Calculated properties

* Y$_4$Zr$_2$Sn$_3$N$_3$ (No. 15): r²SCAN yttrium 4d occupation number per atom 1.9, mean energy of the filled yttrium 4d states measured from the Fermi level -2.74 eV, zirconium 4d occupation number per atom 2.7, mean energy of the filled zirconium 4d states measured from the Fermi level -2.71 eV, tin 5s occupation number per atom 1.4, mean energy of the filled tin 5s states measured from the Fermi level -7.58 eV
* Mn$_3$Cr$_3$O$_8$ (No. 12): r2SCAN+U manganese 3d occupation number per atom 5.1, barycentre of the filled part of the Mn 3d band referenced to the valence band edge E$_v$ -3.20 eV, chromium 3d occupation number per atom 4.1, barycentre of the filled part of the Cr 3d band referenced to the valence band edge E$_v$ -2.79 eV, oxygen 2p occupation number per atom 5.1, barycentre of the filled part of the O 2p band referenced to the valence band edge E$_v$ -4.34 eV
* Zn$_2$GaAl$_4$ (No. 166): r²SCAN zinc 3d occupation number per atom 9.9, mean energy of the filled zinc 3d states measured from the Fermi level -7.94 eV, gallium 4s occupation number per atom 1.2, mean energy of the filled gallium 4s states measured from the Fermi level -5.63 eV, gallium 4p occupation number per atom 2.0, mean energy of the filled gallium 4p states measured from the Fermi level -4.72 eV
* C$_8$H$_{18}$Cu$_2$I$_2$N$_2$ (No. 14): r2SCAN+rVV10 nitrogen 2p occupation number per atom 3.2, barycentre of the filled part of the N 2p band referenced to the valence band edge E$_v$ -6.07 eV, hydrogen 1s occupation number per atom 0.7, barycentre of the filled part of the H 1s band referenced to the valence band edge E$_v$ -6.25 eV, copper 3d occupation number per atom 9.8, barycentre of the filled part of the Cu 3d band referenced to the valence band edge E$_v$ -1.52 eV
* Na$_2$NiPdF$_8$ (No. 65): r2SCAN+U nickel 3d occupation number per atom 8.1, barycentre of the filled part of the Ni 3d band referenced to the valence band edge E$_v$ -2.08 eV, palladium 4d occupation number per atom 7.5, barycentre of the filled part of the Pd 4d band referenced to the valence band edge E$_v$ -4.35 eV, fluorine 2p occupation number per atom 5.6, barycentre of the filled part of the F 2p band referenced to the valence band edge E$_v$ -3.17 eV
* CsNp(PO$_4$)$_2$ (No. 147): r2SCAN+U cesium 5p occupation number per atom 6.0, barycentre of the filled part of the Cs 5p band referenced to the valence band edge E$_v$ -5.45 eV, neptunium 6d occupation number per atom 1.5, barycentre of the filled part of the Np 6d band referenced to the valence band edge E$_v$ -4.40 eV, neptunium 5f occupation number per atom 3.5, barycentre of the filled part of the Np 5f band referenced to the valence band edge E$_v$ -1.42 eV
* Co$_2$Al$_3$Si (No. 227): r²SCAN cobalt 3d occupation number per atom 8.1, mean energy of the filled cobalt 3d states measured from the Fermi level -2.52 eV, aluminum 3p occupation number per atom 2.2, mean energy of the filled aluminum 3p states measured from the Fermi level -5.13 eV, silicon 3p occupation number per atom 2.9, mean energy of the filled silicon 3p states measured from the Fermi level -5.60 eV
* MgCoSn$_2$V$_3$(PO$_4$)$_6$ (No. 1): r2SCAN+U vanadium 3d occupation number per atom 3.0, barycentre of the filled part of the V 3d band referenced to the valence band edge E$_v$ -2.99 eV, phosphorus 3p occupation number per atom 1.0, barycentre of the filled part of the P 3p band referenced to the valence band edge E$_v$ -6.82 eV, oxygen 2p occupation number per atom 5.0, barycentre of the filled part of the O 2p band referenced to the valence band edge E$_v$ -4.64 eV
* Ti$_2$TaZn (No. 123): r²SCAN titanium 3d occupation number per atom 3.0, mean energy of the filled titanium 3d states measured from the Fermi level -1.36 eV, tantalum 5d occupation number per atom 4.1, mean energy of the filled tantalum 5d states measured from the Fermi level -1.77 eV, zinc 3d occupation number per atom 9.9, mean energy of the filled zinc 3d states measured from the Fermi level -7.27 eV
* TlTmSe$_2$ (No. 166): r2SCAN+rVV10 thallium 6s occupation number per atom 1.9, barycentre of the filled part of the Tl 6s band referenced to the valence band edge E$_v$ -5.07 eV, thallium 6p occupation number per atom 0.9, thulium 5d occupation number per atom 1.8, selenium 4p occupation number per atom 4.6, barycentre of the filled part of the Se 4p band referenced to the valence band edge E$_v$ -2.81 eV
* YPdGe$_3$ (No. 10): r²SCAN yttrium 4d occupation number per atom 2.1, mean energy of the filled yttrium 4d states measured from the Fermi level -2.62 eV, palladium 4d occupation number per atom 9.2, mean energy of the filled palladium 4d states measured from the Fermi level -4.19 eV, germanium 4s occupation number per atom 1.4, mean energy of the filled germanium 4s states measured from the Fermi level -9.01 eV
* MnRh$_5$Pt$_2$ (No. 139): r²SCAN manganese 3d occupation number per atom 5.5, mean energy of the filled manganese 3d states measured from the Fermi level -2.79 eV, rhodium 4d occupation number per atom 8.2, mean energy of the filled rhodium 4d states measured from the Fermi level -2.81 eV, platinum 5d occupation number per atom 8.9, mean energy of the filled platinum 5d states measured from the Fermi level -3.74 eV
* La$_{12}$Ni$_6$Zn (No. 204): r²SCAN zinc 3d occupation number per atom 10, mean energy of the filled zinc 3d states measured from the Fermi level -6.85 eV
* Cs$_3$Rb(TeO$_3$)$_2$ (No. 164): r2SCAN+rVV10 tellurium 5p occupation number per atom 2.1, barycentre of the filled part of the Te 5p band referenced to the valence band edge E$_v$ -3.38 eV, oxygen 2p occupation number per atom 5.1, barycentre of the filled part of the O 2p band referenced to the valence band edge E$_v$ -1.47 eV
* Co$_2$Pd$_9$Cu (No. 123): r²SCAN cobalt 3d occupation number per atom 7.5, mean energy of the filled cobalt 3d states measured from the Fermi level -2.87 eV, palladium 4d occupation number per atom 9.3, mean energy of the filled palladium 4d states measured from the Fermi level -2.80 eV, copper 3d occupation number per atom 9.8, mean energy of the filled copper 3d states measured from the Fermi level -2.05 eV
* Sc$_7$Ge$_2$Te$_2$ (No. 44): r²SCAN scandium 3d occupation number per atom 1.9, mean energy of the filled scandium 3d states measured from the Fermi level -1.54 eV, germanium 4s occupation number per atom 1.4, mean energy of the filled germanium 4s states measured from the Fermi level -8.83 eV, germanium 4p occupation number per atom 3.5, mean energy of the filled germanium 4p states measured from the Fermi level -2.52 eV
* Rb2Ni3PdF12 (R-3m): r2SCAN+U fluorine 2p occupation number per atom 5.7, barycentre of the filled part of the F 2p band referenced to the valence band edge E$_v$ -3.75 eV
* Fr2RbBr3 (P-3m1): r2SCAN+rVV10 rubidium 4p occupation number per atom 6.0, barycentre of the filled part of the Rb 4p band referenced to the valence band edge E$_v$ -8.72 eV, bromine 4p occupation number per atom 5.8, barycentre of the filled part of the Br 4p band referenced to the valence band edge E$_v$ -0.30 eV
* Y$_2$Cu$_4$ZnGe$_3$ (No. 115): r²SCAN yttrium 4d occupation number per atom 2.2, mean energy of the filled yttrium 4d states measured from the Fermi level -2.52 eV, copper 3d occupation number per atom 9.7, mean energy of the filled copper 3d states measured from the Fermi level -3.55 eV, zinc 3d occupation number per atom 10, mean energy of the filled zinc 3d states measured from the Fermi level -7.51 eV
* Ca$_2$Au$_3$Ga$_4$Ge (No. 115): r²SCAN gold 5d occupation number per atom 9.6, mean energy of the filled gold 5d states measured from the Fermi level -5.29 eV, gallium 4s occupation number per atom 1.3, mean energy of the filled gallium 4s states measured from the Fermi level -6.50 eV, gallium 4p occupation number per atom 2.5, mean energy of the filled gallium 4p states measured from the Fermi level -3.36 eV
* ZnTaNbO$_6$ (No. 18): r²SCAN oxygen 2p occupation number per atom 4.9, barycentre of the filled part of the O 2p band referenced to the valence band edge E$_v$ -2.46 eV
* Tl$_2$Co(SO$_4$)$_2$·6H$_2$O Tutton salt: r2SCAN+U hydrogen 1s occupation number per atom 0.4, barycentre of the filled part of the H 1s band referenced to the valence band edge E$_v$ -7.59 eV, sulfur 3p occupation number per atom 1.2, barycentre of the filled part of the S 3p band referenced to the valence band edge E$_v$ -6.38 eV, oxygen 2p occupation number per atom 5.0, barycentre of the filled part of the O 2p band referenced to the valence band edge E$_v$ -3.78 eV
* La$_3$Rh$_7$Cu$_2$ (No. 166): r²SCAN copper 3d occupation number per atom 9.7, mean energy of the filled copper 3d states measured from the Fermi level -2.85 eV
* Ag$_6$Zn$_3$Ga$_2$ (No. 2): r²SCAN silver 4d occupation number per atom 9.8, mean energy of the filled silver 4d states measured from the Fermi level -5.24 eV, zinc 3d occupation number per atom 10, mean energy of the filled zinc 3d states measured from the Fermi level -7.84 eV, gallium 4s occupation number per atom 1.5, mean energy of the filled gallium 4s states measured from the Fermi level -6.83 eV
* YTe$_2$ (No. 129): r2SCAN+rVV10 yttrium 4d occupation number per atom 1.9, tellurium 5s occupation number per atom 1.8, mean energy of the filled tellurium 5s states measured from the Fermi level -11.72 eV, tellurium 5p occupation number per atom 4.4, mean energy of the filled tellurium 5p states measured from the Fermi level -3.40 eV
* TiNiPd$_3$ (No. 12): r²SCAN titanium 3d occupation number per atom 2.7, mean energy of the filled titanium 3d states measured from the Fermi level -2.52 eV, nickel 3d occupation number per atom 8.9, mean energy of the filled nickel 3d states measured from the Fermi level -1.58 eV, palladium 4d occupation number per atom 9.3, mean energy of the filled palladium 4d states measured from the Fermi level -3.20 eV
* Ca$_3$Pt$_4$Zn$_4$ (No. 71): r²SCAN platinum 5d occupation number per atom 9.5, mean energy of the filled platinum 5d states measured from the Fermi level -3.08 eV, zinc 3d occupation number per atom 10, mean energy of the filled zinc 3d states measured from the Fermi level -7.31 eV
* BaZn(SeO$_3$)$_2$ (No. 14): r²SCAN oxygen 2p occupation number per atom 5.0, barycentre of the filled part of the O 2p band referenced to the valence band edge E$_v$ -2.45 eV
* Li$_3$Pu$_3$SnS$_8$ (No. 166): r²SCAN plutonium 6d occupation number per atom 2.0, plutonium 5f occupation number per atom 5.2, mean energy of the filled plutonium 5f states measured from the Fermi level -0.91 eV, tin 5s occupation number per atom 1.2, mean energy of the filled tin 5s states measured from the Fermi level -8.41 eV, tin 5p occupation number per atom 1.9
* ZrZn$_2$Ga$_3$ (No. 65): r²SCAN gallium 4p occupation number per atom 2.5, mean energy of the filled gallium 4p states measured from the Fermi level -3.93 eV
* Ti6InAl5 (Immm): r²SCAN titanium 3d occupation number per atom 3.0, mean energy of the filled titanium 3d states measured from the Fermi level -1.32 eV, indium 5s occupation number per atom 1.1, mean energy of the filled indium 5s states measured from the Fermi level -6.45 eV, indium 5p occupation number per atom 2.5, mean energy of the filled indium 5p states measured from the Fermi level -3.11 eV
* CoAuSe$_2$ (No. 11): r²SCAN cobalt 3d occupation number per atom 7.7, mean energy of the filled cobalt 3d states measured from the Fermi level -2.12 eV, gold 5d occupation number per atom 9.6, mean energy of the filled gold 5d states measured from the Fermi level -3.75 eV, selenium 4p occupation number per atom 4.5, mean energy of the filled selenium 4p states measured from the Fermi level -4.15 eV